According to r²SCAN+rVV10, BaReO3Cl3 (space group #4) has a magnetic moment per atom of 0.00 Bohr magnetons per atom.
At the r²SCAN+rVV10 level, SiAsH (space group R3c) shows a magnetic moment per atom of 0.00 Bohr magnetons per atom.
According to GGA-PBEsol, V4Ru2N (space group #227) has a magnetic moment per atom of 0.00 Bohr magnetons per atom.
At the GGA-PBE level, K4MnAsCl3 (space group #129) shows a magnetic moment per atom of 0.00 Bohr magnetons per atom.
According to r²SCAN, LiNd2RuO6 (space group #14) (remark: 4f moments left out) has a magnetic moment per atom of 0.00 Bohr magnetons per atom.
At the r²SCAN+U+rVV10 level, TiMoBr2Cl4 (space group C2/m) shows a magnetic moment per atom of 0.00 Bohr magnetons per atom.
According to r²SCAN, ScPtC (space group #131) has a magnetic moment per atom of 0.00 Bohr magnetons per atom.
At the r²SCAN level, Ca2MnTe3 (space group P-3m1) shows a magnetic moment per atom of 0.00 Bohr magnetons per atom.
At the GGA-PBE level, AgCrP2S6 (space group #13) shows a magnetic moment per atom of 0.00 Bohr magnetons per atom.
At the r²SCAN level, Cr2Fe3NiPt2 (space group Pm) shows a magnetic moment per atom of 0.30 Bohr magnetons per atom.
According to r²SCAN, BaZn3Ge (space group #107) has a magnetic moment per atom of 0.00 Bohr magnetons per atom.
At the r²SCAN level, rock-salt CaO (space group #225) shows a magnetic moment per atom of 0.00 Bohr magnetons per atom.
At the r²SCAN level, Sm7Hg6Si2 (space group #10) (remark: 4f moments left out; the magnetic order is undecided) shows a magnetic moment per atom of 0.04 Bohr magnetons per atom.
According to r²SCAN, ordered Sr0.5Ca0.5Se (space group #166) has a magnetic moment per atom of 0.00 Bohr magnetons per atom.
According to GGA-PBE, BaCr2As2 (space group #139) has a magnetic moment per atom of 0.00 Bohr magnetons per atom.
According to HSE, HgHfF6 (space group #84) has a magnetic moment per atom of 0.00 Bohr magnetons per atom.
According to r²SCAN+U, NaCr2F6 (space group #2) (remark: the magnetic order is undecided) has a magnetic moment per atom of 0.78 Bohr magnetons per atom.
According to r²SCAN, Y3Pt5Al6 (space group #71) has a magnetic moment per atom of 0.00 Bohr magnetons per atom.
At the r²SCAN level, Ba2PaTiO6 (space group #225) shows a magnetic moment per atom of 0.00 Bohr magnetons per atom.
According to PBE0, Na3AlF6 (space group P21/c) has a magnetic moment per atom of 0.00 Bohr magnetons per atom.
According to GGA-PBE, AgLa2MnO6 (space group P21/c) has a magnetic moment per atom of 0.20 Bohr magnetons per atom.
According to r²SCAN, Cs2BeTi3O8 (space group #115) has a magnetic moment per atom of 0.00 Bohr magnetons per atom.
At the r²SCAN level, Na2ScSbS4 (space group #10) shows a magnetic moment per atom of 0.00 Bohr magnetons per atom.
According to r²SCAN, LiMn4GaAs4 (space group #121) has a magnetic moment per atom of 0.00 Bohr magnetons per atom.